{"compound": "PbTiO₃(001) thin-film capacitor (polar tetragonal P4mm phase) with Co-terminated CoAl(001) electrodes at zero bias (short circuit)", "system": "16 cation planes thick, ending in TiO2 below and PbO above, CsCl-type CoAl strained to fit the film, abrupt single-domain model, polarized away from the top interface, planes counted from the interface that the polarization points away from", "method": "r2SCAN+rVV10", "remark": "not checked against measurements", "average Bader charge of the cations in cation plane 13 [e]": 1.43, "average Bader charge of the cations in cation plane 14 [e]": 2.29, "average Bader charge of the cations in cation plane 15 [e]": 1.43, "average Bader charge of the cations in cation plane 16 [e]": 1.97}
{"compound": "Fe(001)/P4mm-PbTiO₃(001)/Fe(001) junction in short circuit", "system": "17 cation planes, TiO₂-terminated, bcc Fe electrodes strained to the film, abrupt single-domain model, planes numbered from the interface P points away from", "method": "r2SCAN+rVV10", "remark": "not checked against measurements", "average Bader charge of the cations in cation plane 13 [e]": 2.28, "average Bader charge of the cations in cation plane 14 [e]": 1.43, "average Bader charge of the cations in cation plane 15 [e]": 2.27, "average Bader charge of the cations in cation plane 16 [e]": 1.43, "average Bader charge of the cations in cation plane 17 [e]": 1.88}